DFT results

We ran r2SCAN on WMnIr6 (space group P-6m2, hexagonal) and found that its shear modulus is 178 GPa and its Young's modulus is 453 GPa.
When MgVO2 (space group I41/amd) is calculated with r2SCAN+U, the shear modulus is 118 GPa and the Young's modulus is 290 GPa.
We ran r2SCAN on Hf5NiSb3 (space group P63/mcm) and found that its shear modulus is 66 GPa and its Young's modulus is 170 GPa.
We ran r2SCAN+rVV10 on Rb4KCuO3 (space group Immm, orthorhombic) and found that its shear modulus is 8.4 GPa and its Young's modulus is 23.2 GPa.
We ran r2SCAN on Ce2AlN3 (space group C2/c) and found that its shear modulus is 71 GPa and its Young's modulus is 180 GPa.
When SrCa3CdO5 (space group R3m, rhombohedral) is calculated with r2SCAN, the shear modulus is 65 GPa and the Young's modulus is 165 GPa.
We ran r2SCAN on HfB2O5 (space group C2/c) and found that its shear modulus is 64 GPa and its Young's modulus is 159 GPa.
When Ca8(OH)14Te·H2O (space group P1, triclinic) is calculated with r2SCAN+rVV10, the shear modulus is 14 GPa and the Young's modulus is 36 GPa.